Calculated properties

diffusion of C along the (11-24)[1-100] symmetric tilt GB in hcp Ru
functional: RPBE
remark: the same calculation in r2SCAN missed its lab check
Q along [1-100] (formation + migration): 1.55 eV
Q along [22-4-3] (formation + migration): 1.25 eV
minimum activation energy over directions, referenced to bulk diffusion: -0.15 eV
activation enthalpy of s·δ·D_gb relative to volume diffusion, lowest-energy direction: -1.40 eV

Mn diffusion along the Σ11 (113)[1-10] symmetric tilt grain boundary in fcc Rh
functional: PBEsol
remark: the same calculation in r2SCAN missed its lab check
Q along [1-10] (formation + migration): 2.63 eV
Q along [33-2] (formation + migration): 3.47 eV
minimum activation energy over directions, referenced to bulk diffusion: -1.27 eV
activation enthalpy of s·δ·D_gb relative to volume diffusion, lowest-energy direction: -1.32 eV

diffusive transport of chlorine along the Σ3[1-10](111) symmetric tilt GB in iridium (fcc)
functional: RPBE
remark: the same calculation in r2SCAN missed its lab check
Q along [1-10] (formation + migration): 2.85 eV
Q along [11-2] (formation + migration): 2.85 eV
minimum activation energy over directions, referenced to bulk diffusion: -0.13 eV
activation enthalpy of s·δ·D_gb relative to volume diffusion, lowest-energy direction: -0.69 eV

B diffusion along the Σ11 (332)[1-10] symmetric tilt grain boundary in bcc Mo
functional: PBEsol
remark: the same calculation in r2SCAN missed its lab check
Q along [1-10] (formation + migration): 2.21 eV
Q along [11-3] (formation + migration): 0.88 eV
minimum activation energy over directions, referenced to bulk diffusion: -0.35 eV
activation enthalpy of s·δ·D_gb relative to volume diffusion, lowest-energy direction: -2.69 eV

palladium diffusion along the coincidence-site-lattice interface between iridium (111) and titanium-terminated TiN(111), lattices matched 16:13 by surface cells, in-plane rotation 13.9°, TiN lattice strained to fit by 0.8% and 0.8%
functional: r2SCAN
remark: this method missed its lab check; an idealized interface; metastable, as the host can rebuild around the defect
Q along [-101] (formation + migration): 3.71 eV
Q along [1-21] (formation + migration): 3.71 eV
minimum activation energy over directions, referenced to bulk diffusion: -0.46 eV
activation enthalpy of s·δ·D_gb relative to volume diffusion, lowest-energy direction: -0.71 eV

Cu self-diffusion along the coincidence interface of Cu(111) with N-terminated TiN(111), matched at 4:3 surface cells, rotated by 30°, TiN strained by -2.4% and -2.4%
functional: r2SCAN
remark: this method missed its lab check; an idealized interface
Q along [-101] (formation + migration): 0.77 eV
Q along [1-21] (formation + migration): 0.77 eV